Computed values

## a Si dangling bond (backed by two O and one Si) near the interface of SiO2 on Si(110), 1.4 Å into the amorphous SiO2 from interface 1, total charge 0, reaction: Si-H + H′2 → Si-H′ + HH′
r2SCAN + transition-state theory with a kT/h prefactor results
remark: one path at one site in one model; the same calculation in HSE06 missed its lab check
decadic logarithm of the forward rate constant in 1/s, corrected for zero-point energy, at 125 °C: -10.9
decadic logarithm of the forward rate constant in 1/s, corrected for zero-point energy, at 400 °C: -0.9
log10(k_rev/s⁻¹) with zero-point energy correction at 125 °C: -17.2
log10(k_rev/s⁻¹) with zero-point energy correction at 400 °C: -4.7

## monoclinic ZrO2 (P21/c), Os on Zr's site, net spin 0 μB at charge -2 and 1 μB at charge -3, in a metastable form at charge -2
HSE06 results
remark: a lower electronic state was found; one charge is never the lowest (negative U); the host also self-traps holes; such values missed their lab check
emission FWHM at 0 K for hole capture in charge state -3: 0.47 eV

## second transition state in the aqueous cleavage of the Si-C bond of SiF3-CH3 (a cluster model of a low-k organosilicate) by OH⁻, 2 further explicit waters, etchant at 1 mol/L, associative path; at this point: Si-O forms, Si-C breaks and H transfer
B3LYP-D4/C-PCM results
Si-C bond distance (bond to the leaving group): 2.180 angstrom
magnitude of the imaginary wavenumber: 1456 cm-1
silicon–oxygen separation along the forming bond: 1.899 angstrom
∠(forming bond, bond to LG): 78 deg

## IrAl3 (P63/mmc), iridium antisite on the aluminum site paired with aluminum interstitial, lowest such form found
r2SCAN results
remark: the crystal distorts easily, so it may depend on the cell; may depend on the cell's size
relaxation volume V_rel calculated with a supercell of 144 lattice sites: 11.8 Å3